First-principles data

formula  space group  system  functional  lattice parameter a [angstrom]  unit cell dimension c [angstrom]  ⟨dNN⟩ at the dopant site [angstrom]  relative change in mean atomic volume [%]
hexagonal Y3CuSnS7  P6_3, hexagonal  P substituting for S (P_S) (site 1 of 3), 1 out of 14  r2SCAN  9.714  6.348  2.390  0.960